(010) YF₃, ligand transfer F* + SiCl2(CH3)2 → Cl* + SiFCl(CH3)2, which hands Cl to a top Y atom (originally bonded to 8 F), 1.66 nm² cell | r2SCAN+rVV10 (remark: this method missed its lab check on barriers; a higher saddle may lie on the way; the saddle covers only a later part of the step; the saddle covers only part of the step) | backward barrier from the adsorbed product state: 1.09 eV
adsorbate-free Si(001)-2×1 with SB steps in the rebonded configuration, reaction H2O(g) → OH* + H* (dissociative adsorption) at two neighbouring rebonded atoms at a step's foot (bare Si and bare Si), 4.73 nm² cell | RPBE//r2SCAN+rVV10 (remark: r2SCAN+rVV10 missed its lab check on barriers; a structure isn't fully relaxed; its electronic state is in doubt; the steps were kept buckled, though a level form with spins is lower in some methods) | reverse activation energy: 1.92 eV
Si dangling bond back-bonded to two Si and one O near the HfO₂/Si(001) interface, 0.6 Å into the Si from interface 2, the lower (001) face of Si against HfO2, total charge +1, reaction: Si-H → bare Si + H in a nearby bond | HSE06 (remark: one path at one site in one model; this method missed its lab check) | reverse activation energy: 0.58 eV
an O vacancy near the interface of amorphous HfO2 on amorphous In3GaZn2O8, 6.4 Å into the amorphous In3GaZn2O8 from interface 1, total charge +2, reaction: H in the O vacancy + H on a nearby anion → the vacancy + H2 | r²SCAN (remark: one path at one site in one model; an end point may not be fully relaxed; not checked against measurements) | reverse activation energy: 0.74 eV
N dangling bond bonded to two Si, close to the interface of Si₃N₄ on (001) Si, 4.3 Å into the amorphous Si3N4 from interface 2, total charge 0, reaction: N• + H2 → N-H + H | HISS (remark: one path at one site in one model; not checked against measurements) | reverse activation energy: 0.79 eV
a regular O atom near the interface of amorphous SiO2 on amorphous InGaZnO4 (model 2), 3.4 Å into the amorphous InGaZnO4 from interface 2, total charge +1, reaction: O-H → H on another O, sought towards the channel's middle | HSE06 (remark: one path at one site in one model; an end point may not be fully relaxed; the products have a lower arrangement; not checked against measurements) | reverse activation energy: 1.02 eV | reaction energy, ΔE: -0.50 eV
Ga dangling bond back-bonded to three N atoms near the interface of SiO₂ on the polar faces of Al₀.₂₅Ga₀.₇₅N, 0.6 Å into the Al0.25Ga0.75N from interface 1, the metal face, (0001), of Al0.25Ga0.75N against SiO2, total charge 0, reaction: Ga• + HF → Ga-F + H | r²SCAN (remark: one path at one site in one model; the released atom ends up bonded, not free; an end point may not be fully relaxed; a doubtful saddle; no saddle lies above both ends; more than one step, with one saddle converged; the path dips below its end; not checked against measurements) | reverse activation energy: 1.08 eV
clean α-Al₂O₃(0001), ligand transfer O* + CCl4 → O-CCl3* + Cl*, which hands Cl to a top Al atom (originally bonded to 3 O), 1.37 nm² cell | HSE06-D3(BJ)//r2SCAN+rVV10 (remark: not checked against measurements; other bonds change too; the saddle may be that of another motion) | reverse activation energy: 2.72 eV
near-interface Si dangling bond with three C back-bonds at SiO₂ on both polar faces of 4H-SiC, in model 2, 0.7 Å into the 4H-SiC from interface 1, the Si face, (0001), of 4H-SiC against SiO2, total charge 0, reaction: Si• + H2 → Si-H + H | r2SCAN+rVV10 (remark: one path at one site in one model; the end is hardly a minimum; the same calculation in HSE06 missed its lab check) | reverse activation energy: 0.02 eV | reaction energy, ΔE: 0.55 eV
bare monoclinic HfO2(-111), reaction MoF6 → MoF5* + F* (dissociative adsorption), 1.31 nm² cell | r2SCAN+rVV10 (remark: this method missed its lab check on barriers; a further reaction gives a lower product; a higher saddle may lie on the way; a lower path may exist; the saddle covers only a later part of the step) | reverse activation energy: 0.04 eV
α-cristobalite SiO2(101) with 4.9 single silanols per nm², etch step (*O)3Zr(OH) + HF(g) → (*O)3ZrF + H2O(g) (HF replacing OH; Zr in place of the reacting Si atom), 1.63 nm² cell | HSE06-D3(BJ)//r2SCAN+rVV10 with a ωB97M-V cluster correction (remark: r2SCAN+rVV10 missed its lab check on barriers; a barrierless path may exist; a higher saddle may lie on the way; the saddle covers only a later part of the step; the saddle covers only part of the step) | backward barrier from the surface-bound products: 0.03 eV
N dangling bond bonded to two Si and one Al, close to the interface of Si₃N₄ on polar Al₀.₂₅Ga₀.₇₅N faces, 1.2 Å into the amorphous Si3N4 from interface 1, the metal face, (0001), of Al0.25Ga0.75N against Si3N4, total charge 0, reaction: N• + H2 → N-H + H | r2SCAN+rVV10 (remark: one path at one site in one model; the released atom ends up bonded, not free; an end point may not be fully relaxed; not checked against measurements) | reverse activation energy: 0.57 eV